Computed values

GaSiAsO6 [P312, #149] by r²SCAN => net magnetic moment μ 0.00 μ_B/atom